Simulation summary

r2SCAN gives trigonal Y$_{2}$CN$_{2}$O$_{2}$ in P$\bar{3}$m1 (strained +2.25% in shear between [11$\bar{2}$0] and [1$\bar{1}$00]) a calculated bandgap of 4.35 eV.